- triclinic (H3O)3(N2O5)(NO3)3 (P1, #1): r2SCAN+rVV10 hole self-trapping energy 1.60 eV, ε_STH − ε_VBM 3.36 eV
- cubic Sm3Ni3Sb4(110) (I-43d, #220), spin-paired calculation: DFT (r2SCAN) surface energy σ 1.05 J/m²